Simulation summary

Within r²SCAN, a substitutional selenium dopant in C (Fd-3m, No. 227) (in its lowest form at each charge) is found to have an E(2+/+) - E_VBM of 2.28 eV, a dε(+2/+1)/dP, referenced to the VBM of 5 meV/GPa and a pressure derivative of the (+2/+1) level depth below the conduction-band minimum of 0 meV/GPa. Niobium at the molybdenum position in 3R-MoS2 (R3m, No. 160) was studied in r2SCAN+rVV10 with HSE06 band edges + a hydrogenic model with r2SCAN's band mass (remark: less sure for a partly filled d or f shell; this method missed its lab check), where its E(0/-) - E_VBM equals 0.08 eV and its E_CBM - E(0/-) equals 1.34 eV. Selenium at the oxygen position in monoclinic HfO2 (P2_1/c, No. 14) (on the O site with 3 Hf neighbours at a mean 2.08 Å, net spin 0 μB at charge +6 and 1 μB at charge +5, in a metastable form at charge +5) was studied in DD-r2SCAN (remark: it has rearranged away from the named sites; one charge is never the lowest (negative U); an unsure charge correction), where its E(6+/5+) - E_VBM equals 2.22 eV and its E_CBM - E(6+/5+) equals 4.36 eV. Zn_Ge point defect in unsupported puckered 2D GeSe was studied in rev-vdW-DF2 (remark: an unsure charge correction; such values missed their lab check), where its E(-/2-) - E_VBM equals 1.52 eV, its E_CBM - E(-/2-) equals -0.33 eV and its ε(-1/-2) − E_vac equals -3.19 eV. an adatom of N on free-standing monolayer 1T-SnS2 was studied in rev-vdW-DF2 (remark: the same atoms are lower as another defect; such values missed their lab check), where its E(2+/+) - E_VBM equals -0.40 eV, its E_CBM - E(2+/+) equals 1.89 eV, its ε(+2/+1) − E_vac equals -7.35 eV, its E(+/0) - E_VBM equals 0.50 eV, its E_CBM - E(+/0) equals 0.98 eV and its ε(+1/0) − E_vac equals -6.44 eV. Within HISS, the tin-sulfur pair (Sn_Si–S_Si) in diamond cubic Si (net spin 1 μB at charge +1 and 0 μB at charge 0) (remark: this method missed its lab check) is found to have an E(+/0) - E_VBM of 1.24 eV and an E_CBM - E(+/0) of 0.18 eV. Chromium at the zinc position in GaInZnO4 (R3m, No. 160) was studied in r2SCAN with HSE06 band edges (remark: less sure for a partly filled d or f shell; the host's gap may be too narrow; this method missed its lab check), where its E(2+/+) - E_VBM equals 2.26 eV and its E_CBM - E(2+/+) equals 0.77 eV. Within r2SCAN+rVV10 with HSE06 band edges, germanium at the selenium position in γ-InSe (on the 3a site with 3 In neighbours at a mean 2.65 Å) (remark: a charge may not be stable) is found to have an E(-/2-) - E_VBM of 1.10 eV and an E_CBM - E(-/2-) of 0.05 eV. Within HSE06, ruthenium at the aluminum position in Al7GaN8 (Cm, No. 8) (an ordered alloy, on the 4b site with 4 N neighbours at a mean 1.89 Å) (remark: less sure for a partly filled d or f shell; the host's gap may be too narrow) is found to have an E(2+/+) - E_VBM of 0.78 eV, an E_CBM - E(2+/+) of 4.45 eV, an E(+/0) - E_VBM of 2.72 eV, an E_CBM - E(+/0) of 2.51 eV, an E(0/-) - E_VBM of 3.39 eV and an E_CBM - E(0/-) of 1.84 eV. Within HSE06, tantalum at the tungsten position in WO3 (P2_1/c, No. 14) (remark: spin-orbit coupling matters here, and is left out; less sure for a partly filled d or f shell; a charge may not be stable; the carriers may be the host's own; the host's gap is unsure) is found to have an E(3+/2+) - E_VBM of 0.27 eV and an E_CBM - E(3+/2+) of 2.84 eV. Within DD-r2SCAN, the phosphorus-carbon pair (P_Si–C_Si) in beta-Si3N4 (P6_3/m, No. 176) (in its lowest form at each charge) (remark: not checked against measurements) is found to have an E(0/-) - E_VBM of 4.52 eV, a dε(0/-1)/dP, referenced to the VBM of 12 meV/GPa and a pressure derivative of the (0/-1) level depth below the conduction-band minimum of 2 meV/GPa. Within r2SCAN+rVV10 + spin-orbit coupling, Ga on Se's site in free-standing monolayer 2H-WSe2 (remark: such values missed their lab check) is found to have an E(+/0) - E_VBM of 0.11 eV, an E_CBM - E(+/0) of 1.31 eV, an ε(+1/0) − E_vac of -4.98 eV, an E(0/-) - E_VBM of 0.70 eV, an E_CBM - E(0/-) of 0.72 eV and an ε(0/-1) − E_vac of -4.39 eV. Within r2SCAN with HSE06 band edges, a magnesium interstitial defect in HfSiO4 (I4_1/amd, No. 141) (remark: a lower state may be missing; the carriers may be the host's own; the host's gap may be too narrow; the carriers probably lie mostly on the host's atoms) is found to have an E(2+/0) - E_VBM of 5.31 eV and an E_CBM - E(2+/0) of 1.93 eV. Within r2SCAN+rVV10 with HSE06 band edges, a hydrogen interstitial defect in trigonal Te (P3_121, No. 152) (remark: an unsure finite-size correction; spin-orbit coupling matters here, and is left out; a charge may not be stable; this method missed its lab check) is found to have an E(+/-) - E_VBM of 0.53 eV and an E_CBM - E(+/-) of 0.08 eV. Within HSE06, the nitrogen-aluminum pair (N_O–Al_In) in bixbyite In2O3 (Ia-3, No. 206) (in its lowest form at each charge) (remark: not checked against measurements) is found to have an E(2+/+) - E_VBM of 1.90 eV, a dε(+2/+1)/dP, referenced to the VBM of -44 meV/GPa and a pressure derivative of the (+2/+1) level depth below the conduction-band minimum of 81 meV/GPa. A silver interstitial defect in zinc-blende GeSi was studied in HSE06 (remark: a lower state may be missing; a less sure level; may be too deep; less sure for a partly filled d or f shell; this method missed its lab check), where its E(+/0) - E_VBM equals 1.06 eV and its E_CBM - E(+/0) equals 0.03 eV.